Li2FeCrO4 (No. 12) (ion: H, by: interstitial, directions: 1) was studied in HSE06 (on a learned potential's structures, which DFT didn't relax again where its forces were small, with any size correction from that potential's own relaxations, and in HSE06's lattice), where its migration barrier for interstitial H along the easiest path, by HSE06 equals 0.56 eV.
Gd3YO6 (No. 148) was studied in a search for hops corrected in HSE06 (with a learned potential, which alone relaxed some or all structures), where its migration barrier for interstitial H along the easiest path, by HSE06 equals 0.64 eV.